MgZn₅SSe₅ [Pm, monoclinic], neutral magnesium-on-zinc antisite defect (site 4 of 5), 24-atom cell, from the pure elements by DFT-LDA (remark: doubtful: it includes the strain energy of another functional's geometry) -> defect formation energy -0.99 eV
SrCaO₂ (110) surface [P4/mmm, tetragonal], 17.4 Å film by r2SCAN meta-GGA -> E_vac − E_CBM 0.75 eV
9R Cu (0001) surface, 12.4 Å film by DFT (PBEsol) -> surface energy γ 1.66 J/m²; vs observed: Cu (Fm-3m): mean surface energy 1.67 J/m² (near melting point)
Ca2Pd4SnSi3 [P-4m2] by HSE06 hybrid DFT -> DOS within ~0.4 eV of EF 0.377 states/eV per atom
RhCo₄ (101̄1) surface [R3̄m, rhombohedral], 8.8 Å film by DFT-LDA (remark: doubtful: it includes the strain energy of another functional's geometry) -> surface energy γ 2.90 J/m²
ZrSn3O8 [I-42m] by MACE-MPA-0 (machine-learned potential) -> E_f -2.12 eV atom⁻¹
Zr₃Ga₇ (100) surface [C2/m, monoclinic], 15.0 Å film by r2SCAN meta-GGA -> mean nearest-neighbour (NN) spacing 2.758 angstrom, vertical distance between the film's topmost and bottommost nuclei 13.79 angstrom, minimum distance between any two atoms 2.697 angstrom
AgCuGa₂Se₄ [I4̄, tetragonal] by B3LYP -> theoretical energy gap 1.36 eV